Computed values

At the r2SCAN meta-GGA level, AgIn2GaF6 in P-3m1 (remark: doubtful) shows a hole mass (harmonic mean over directions) of 1.668 m_e.

At the BEEF-vdW level, Ag2SiSeTe2 in Cmc2_1 shows a hole mass (harmonic mean over directions) of 0.593 m_e.